DFT results

orthorhombic Sr4TaNb3O14 (Amm2) | DFT-r2SCAN (remark: doubtful: the cell and its end members may not have kept one structure) | energy of mixing ΔE_mix (reference states: Sr2Ta2O7 and Sr2Nb2O7, both in space group Cmcm): -1.015 meV/atom